LAK on r²SCAN geometries gives a Zn atom (bonded to 4 O; to 5 O without the defect; 2.58 Å from the defect) at an O vacancy (charge +2; the missing O was bonded to 1 In and 3 Zn; nearest metals Zn at 2.0 Å, Zn at 2.1 Å, In at 2.3 Å, Zn at 2.6 Å and In at 3.2 Å) in a-InGaZnO4 (remark: such values missed their lab check; a learned potential made the glass) a quadrupole coupling C_Q of ⁶⁷Zn of -15.3 MHz.